Zn replacing Hf near the interface of an amorphous HfO<sub>2</sub> layer on amorphous In<sub>3</sub>GaZn<sub>2</sub>O<sub>8</sub>, d = 5.4 Å from interface 1 into a-HfO<sub>2</sub>, local coordination 6 × O
functional: hybrid DFT (HSE06)
remark: one site in one model; a metastable level; involves a charge at which the stack's own anions bond to each other; this method missed its lab check
transition level above valence band of amorphous In3GaZn2O8 (0/-1): 1.66 eV
transition level below conduction band of amorphous In3GaZn2O8 (0/-1): 0.60 eV
transition level above valence band of amorphous HfO2 (0/-1): 2.13 eV
transition level below conduction band of amorphous HfO2 (0/-1): 3.42 eV

N on O's site near the interface of amorphous Al2O3 on amorphous In3GaZn2O8, 6.9 Å into the amorphous In3GaZn2O8 from interface 1, at a site bonded to 1 Ga + 1 In + 2 Zn
functional: HISS
remark: one site in one model; a metastable level in HSE06; the glass itself may hold the carrier; includes a wider rearrangement of the stack; not converged with the cell's size; the same calculation in HSE06 missed its lab check
transition level above valence band of amorphous In3GaZn2O8 (+3/+2): 2.29 eV
transition level above valence band of amorphous In3GaZn2O8 (+2/+1): 2.62 eV
transition level above valence band of amorphous In3GaZn2O8 (+1/0): 2.58 eV